Crystal & Case & Method & Remark & Result \\
\hline
vapor-phase ligand metathesis of InCl$_{3}$ with BBr$_{3}$ giving InBrCl$_{2}$ and BBr$_{2}$Cl & - & PBE0-D3(BJ)//ωB97X-D3(BJ) & not checked against measurements & enthalpy of the singlet transition state for step 1 of 2 relative to the separated reactants at 298 K -23.7 kJ mol⁻¹ \\
gas-phase ligand exchange MoCp2Cl2 + AlCl3 → MoCpCl3 + AlCpCl2 & - & r2SCAN-D4//ωB97X-D3(BJ) & not checked against measurements; spin-contaminated & enthalpy of the singlet transition state for step 1 of 2 relative to the separated reactants at 298 K 39.6 kJ mol⁻¹ \\
gas-phase oxidative addition Ru(CH3)Cp(CO) + CH4 → RuH(CH3)2Cp(CO) & - & r2SCAN-D4//ωB97X-D3(BJ) & the same calculation in ωB97M-V missed its lab check on activation energies; one step's saddle wasn't found in DFT & enthalpy of the singlet transition state for step 2 of 2 relative to the separated reactants at 298 K -1.2 kJ mol⁻¹ \\
gas-phase ligand exchange Pt(acac)2 + SiH(CH3)3 → PtH(acac) + Si(CH3)3(OC(CH3)(CHC(CH3)(O))) & acac: acetylacetonate & PBE0-D3(BJ)//ωB97X-D3(BJ) & not checked against measurements & enthalpy of the singlet transition state for step 1 of 2 relative to the separated reactants at 298 K 99.2 kJ mol⁻¹ \\
oxidative addition reaction RhCl(PF3) + GeH4 → RhH(GeH3)Cl(PF3) in the gas phase & - & CCSD(T)//ωB97X-D3(BJ) & the same calculation in ωB97M-V missed its lab check on activation energies; a lower saddle may exist; its basis overbinds saddles with such heavy atoms, so the barrier is probably too low & relative enthalpy of the triplet transition state for step 2 of 2 at 298 K (separated reactants = 0) 37.2 kJ mol⁻¹ \\
gas-phase formation of SiH(NH$_{2}$)$_{3}$ and HCl from SiHCl(NH$_{2}$)$_{2}$ and NH$_{3}$ by protonolysis & - & ωB97M-V//ωB97X-D3(BJ) & this method missed its lab check on activation energies & enthalpy of the singlet transition state for step 2 of 2 relative to the separated reactants at 298 K 9.5 kJ mol⁻¹ \\
gas-phase ligand exchange Pt(acac)2 + Al(CH3)2Cl → Pt(acac)Cl + Al(acac)(CH3)2 & acac: acetylacetonate & ωB97M-V//ωB97X-D3(BJ) & not checked against measurements & enthalpy of the singlet transition state for step 1 of 2 relative to the separated reactants at 298 K -18.9 kJ mol⁻¹ \\
gas-phase formation of Rh(PH$_{2}$)(CO)$_{2}$ and CH$_{3}$CHCH$_{2}$ from Rh(CH$_{2}$CHCH$_{2}$)(CO)$_{2}$ and PH$_{3}$ by protonolysis & - & PBE0-D3(BJ)//ωB97X-D3(BJ) & the same calculation in ωB97M-V missed its lab check on activation energies & enthalpy of the singlet transition state for step 2 of 2 relative to the separated reactants at 298 K 74.8 kJ mol⁻¹ \\
gas-phase silylation Cu(dmap)2 + SiHCl3 → Cu(SiCl3)(dmap) + Hdmap & Hdmap: 1-dimethylamino-2-propanol, dmap: 1-dimethylamino-2-propoxide & PW6B95-D3(BJ)//ωB97X-D3(BJ) & not checked against measurements & transition-state enthalpy at 298 K relative to the separated reactants, doublet path, step 2 of 2 11.8 kJ mol⁻¹ \\
gas-phase oxidative addition Mo(EtCp)2 + SiH4 → MoH(EtCp)2(SiH3) & - & PW6B95-D3(BJ)//ωB97X-D3(BJ) & the same calculation in ωB97M-V missed its lab check on activation energies; part of the path wasn't followed, so the barrier may be higher & ΔH‡ (298 K, triplet path, relative to separated reactants) 29.5 kJ mol⁻¹ \\
gas-phase addition Ta((CH$_{3}$)$_{3}$CN)(N(CH$_{3}$)$_{2}$)3 + BCl$_{3}$ -> Ta(BCl$_{2}$NC(CH$_{3}$)$_{3}$)(N(CH$_{3}$)$_{2}$)3Cl & - & ωB97M-V//ωB97X-D3(BJ) & not checked against measurements; a lower saddle may exist & enthalpy of the singlet transition state for step 2 of 2 relative to the separated reactants at 298 K -120.4 kJ mol⁻¹ \\
gas-phase oxidative addition Rh(EtCp) + CH4 → RhH(EtCp)(CH3) & - & ωB97M-V//ωB97X-D3(BJ) & this method missed its lab check on activation energies & enthalpy of the singlet transition state for step 2 of 2 relative to the separated reactants at 298 K 5.5 kJ mol⁻¹ \\